First-principles data

transition-state theory on optB88-vdW//r2SCAN+rVV10 gives methoxo(methyl)bis(methylcyclopentadienyl)hafnium adsorbed on a full inhibitor layer of butylphosphonic acid (bound by BuPO3H2 → PC4H10O3* + ½ H2; 5.7 per nm²) on bare Ru(0001) (1.57 nm² cell) (remark: not checked against measurements; the reference layer relaxed to a lower form; with estimated vibrations) a log10 of the rate coefficient for molecular desorption in s⁻¹ at 150 °C of 9.3, a log10 of the rate coefficient for molecular desorption in s⁻¹ at 250 °C of 11.2 and a log10 of the rate coefficient for molecular desorption in s⁻¹ at 350 °C of 12.4.
rev-vdW-DF2 predicts that atomic C adsorbed on Al/Sc-terminated Al3Sc(111) (remark: an adsorbed atom has sunk below the surface) has a shortest adsorbate-to-substrate C–Al bond distance of 2.06 angstrom and a shortest adsorbate-to-substrate C–Sc bond distance of 2.13 angstrom.
LC-ωPBE-D3(BJ)/SMD//B3LYP-D4 gives the aqueous cleavage of the Si-H bond of Si(AsH2)(SiH3)(OH)-H (a cluster model of silicon with arsenic) by F⁻ (3 additional explicit H₂O, etchant at 1 mol L⁻¹, associative reaction path) (remark: this method missed its lab check; the change with temperature is unreliable) a per-bond log10 TST rate (rate in s⁻¹) for 1 M etchant at T = 80 °C of -3.1.
ωB97M-V//r2SCAN+rVV10 gives the reaction [C2H3O2]* + Mo(cht)(CO)3 → [C2H3O2]Mo(cht)(CO)2* + CO (Mo(cht)(CO)3 = tricarbonyl(cycloheptatriene)molybdenum) at a full inhibitor layer of acetic acid (bound by AcOH + NH2* → C2H3O2* + NH3; 4.3 per nm²), less one molecule per cell, on a-Si3N4 with an areal density of 4.3 per nm² for NH2 and 4.3 per nm² for NH (lateral cell area: 1.16 nm²) (remark: not checked against measurements; its edge-sharing tetrahedra may be unusually reactive; one patch of a glass that a learned potential made; the slab has a lower form) a reaction energy from the separated reactants to the adsorbed products of -0.18 eV.
DD-RSH-CAM predicts that Si_Ce in ceria (CeO2) (remark: r2SCAN misplaces the host's 4f levels) has a (+4/+3) CTL above the VBM of 1.35 eV, a (+4/+3) CTL below the CBM of 3.78 eV, a (+3/0) CTL above the VBM of 1.81 eV and a (+3/0) CTL below the CBM of 3.33 eV.
transition-state theory on rev-vdW-DF2//r2SCAN+rVV10 gives the reaction O-H* + Hf(MeCp)2Me(OMe) → O-Hf(MeCp)2(OMe)* + CH4 (Hf(MeCp)2Me(OMe) = methoxo(methyl)bis(methylcyclopentadienyl)hafnium) on methylated amorphous SiO2 (a model of SiOCH), with 2.8 Si-CH3 and 1.4 OH per nm² (1.45 nm² cell, gas at 10 Pa) (remark: this method missed its lab check on sticking probabilities; one patch of a glass that a learned potential made; the slab may have a lower form; with estimated vibrations) a log10 of the rate constant from the adsorbed state in s⁻¹ at 250 °C of 6.2.
HSE06 on r2SCAN+rVV10 geometries gives wurtzite AlN co-doped with Mg (8.33% of cation sites) and Hf (8.33% of cation sites) ((0001) film, εxx = εyy = -2%, single SQS cell (Al40Mg4Hf4N48)) (remark: this method missed its lab check) a theoretical energy gap (counting any defect levels) of 3.99 eV.
r2SCAN+rVV10//rev-vdW-DF2 gives the surface reaction MoO2NCl(ads) → MoO2N(ads) + Cl(ads) on the Mo/N-terminated (001) plane of β-Mo2N (remark: the same calculation in rev-vdW-DF2 missed its lab check) a reaction barrier measured from the adsorbed reactant of 0.13 eV.
r2SCAN + Landauer transport predicts that Si substituting for Co at the Σ5 (310)[001] symmetric tilt grain boundary in fluorite CoSi2 (areal solute density 1.12 atoms/nm²) (remark: this method missed its lab check on pure metals' clean boundaries; a lower structure may exist; may not be converged) has a solute-induced increase in specific grain boundary resistance of 0.34 fΩ m², a resistance-area product of 2.70 fΩ m², a ⟨R⟩, average electron reflection probability of 68.2 % and a Landauer conductance divided by cross-sectional area of 0.2531 ×10¹⁵ S/m².
r2SCAN-D4/SMD//B3LYP-D4 with 12 explicit outer waters predicts that [Mg(H2O)6]²⁺ + C2H4NO2⁻ = [Mg(C2H4NO2)(H2O)4]⁺ + 2 H2O (aqueous) (ligand, in any protonation state: glycinate) (remark: the same calculation in ωB97M-V/SMD missed its lab check; the method's mean absolute error on like measurements is 1.9 log units) has a decadic logarithm of the complexation constant at 25 °C of 4.7.
rev-vdW-DF2 gives CoSi(100) slab with Co/Si termination and a NH2 adsorbate layer (simulation cell of 1.17 nm² in the surface plane) (remark: the surface itself rearranges; at best metastable in rev-vdW-DF2; a forced packing, past saturation) a work function for an areal density of 16.2 adsorbates per nm² of 2.66 eV and an adsorbate Bader charge, averaged over the adlayer, at 16.2 adsorbates/nm² of -0.62 e.
r²SCAN gives an O vacancy in the interfacial region of orthorhombic Hf0.5Zr0.5O2(100) on amorphous Al2O3 (layer: amorphous Al2O3, distance from interface 1: 0.0 Å, bonded atoms: 2 Al + 1 Hf + 1 Zr) (remark: one site in one model; a lower structure may be missing; the same calculation in HSE06 missed its lab check) a Fermi energy, from the orthorhombic Hf0.5Zr0.5O2 VBM, at which charge states +2 and +1 are equally stable of 3.41 eV.
optB88-vdW//rev-vdW-DF2 predicts that the reaction AlH3(N(CH3)3)* → AlH3* + N(CH3)3* on Al/Ni-terminated NiAl(110) precovered with 6.4 Cl per nm² (0.94 nm² cell) (remark: the same calculation in rev-vdW-DF2 missed its lab check on clean surfaces' barriers; the layer rearranges into a higher form than its reference, and a lower one may exist; the search may have missed a lower arrangement of the layer; only an estimate, as no saddle converged) has a reaction barrier measured from the adsorbed reactant of 1.63 eV.
PBEsol predicts that wurtzite Al0.75Sc0.25N co-doped with Mg (4.17% of cation sites) and Hf (4.17% of cation sites) (cell and ions relaxed to zero stress, single Al32Sc12Hf2Mg2N48 SQS cell) (remark: the same calculation in HSE06 missed its lab check) has a theoretical energy gap (counting any defect levels) of 3.08 eV.
transition-state theory on optB88-vdW//r2SCAN+rVV10 gives tris(tert-butoxy)(hydroxy)silane adsorbed on bare Mo(110) surface (1.12 nm² supercell, gas pressure 10 Pa) (remark: not checked against measurements; crowded by its periodic images; the adsorbed molecule has a nearly broken bond) a log10 θeq of the intact molecule at 250 °C, neglecting reactions of -0.1.
scalar-relativistic r2SCAN gives a neutral Ca atom interacting with a second neutral Ca atom in vacuum (interaction energy as a fraction of the bare internuclear repulsion, lowest state identified) (remark: not checked against measurements) an interatomic screening function at 0.5 Å separation of 0.0766, an interatomic screening function at 0.6 Å separation of 0.0557, an interatomic screening function at 0.7 Å separation of 0.0408, an interatomic screening function at 0.8 Å separation of 0.0288, an interatomic screening function at 0.9 Å separation of 0.0207 and an interatomic screening function at 1 Å separation of 0.0157.
r2SCAN+rVV10//rev-vdW-DF2 predicts that an adlayer of cod on Si-terminated IrSi(011) (axes b < a < c) (1.57 nm² cell, cod: 1,5-cyclooctadiene) (remark: not checked against measurements; at best metastable in rev-vdW-DF2; a forced packing, past saturation) has a mean energy of adsorption per adsorbed species at 5.1 nm⁻² (more negative = stronger binding, zero = unbound) of 1.29 eV.
r2SCAN+rVV10 predicts that polar orthorhombic (Pca21) HfO2 with Al on 6.25% of the cation sites, Ce on 3.12% of the cation sites and compensating vacancies on 1.56% of the O sites (stress-free, one quasi-random Hf29Al2CeO63 cell, uniform polarization reversal through the tetragonal structure) (remark: the tetragonal structure is distorted) has a transition-state cell volume normalised by the number of cation sites of 33.36 Å3 and a theoretical energy gap (at the transition state) of 2.24 eV.
DD-r2SCAN gives Mn_Hf in tetragonal HfSiO4 [I41/amd, #141] (most stable configuration of each charge state) (remark: not checked against measurements) a relaxation volume in charge state 0 of -6.4 Å3.
r²SCAN gives W_Sn in rutile SnO2 [P42/mnm, #136] (most stable configuration of each charge state) (remark: the supercell may bias an open shell's anisotropy; not checked against measurements) a min eig(Pij), elastic dipole tensor, q = +1, EF − E_VBM = 0 (positive for expansion) of -6.2 eV, an elastic dipole P_mid (intermediate eigenvalue, positive for outward expansion of the crystal), charge +1, EF = VBM of -4.6 eV and a maximum principal elastic dipole, charge +1, EF − E_VBM = 0 (positive for expansion) of -2.1 eV.
PBE0-D3(BJ)//ωB97X-D3(BJ) predicts that the gas-phase dissociative electron attachment e⁻ + MoOCl4 → MoCl4 + O⁻ (remark: not checked against measurements) has a 0 K thermochemical threshold energy of 3.08 eV.
PBEsol on r2SCAN+rVV10 geometries gives a free-standing slab model of the anatase (I41/amd) TiO2 (101) surface containing 4 cation layers (2×1 cell, with 1 × (O replaced by 2 F) on each face per 39 Å² cell) (remark: not checked against measurements) a surface energy per unit area (mean of both faces, relative to the crystal and free HF and H2O at 0 K) of 0.04 J/m², a ΔE_rxn per O exchanged for 2 F (clean-slab reference, HF consumed, H2O formed, negative if favored) of -1.304 eV and a magnitude of the vacuum potential step across the slab of 0.00 eV.
r2SCAN+rVV10 gives wurtzite AlN:Ca (12.5% of cation sites) with compensating N vacancies (4.17% of N sites) (zero stress, single Al42Ca6N46 SQS, monodomain state) (remark: not checked against measurements) a stiffness tensor element c11 of 297 GPa, a stiffness tensor element c12 of 121 GPa, a stiffness tensor element c13 of 103 GPa, a stiffness tensor element c33 of 281 GPa and a stiffness tensor element c44 of 97 GPa.
rev-vdW-DF2 gives the reaction Hacac* → acac* + H* on Al/Rh-terminated RhAl(110) (Hacac: acetylacetone (enol), acac: acetylacetonate) an O-H bond length in the transition state (breaking bond) of 1.24 angstrom, a transition-state imaginary-mode wavenumber with immobile slab atoms, sign dropped of 1164 cm-1, a Q_ads^TS (Bader, net) of -1.12 e and a ZPE correction to the forward barrier of -0.17 eV.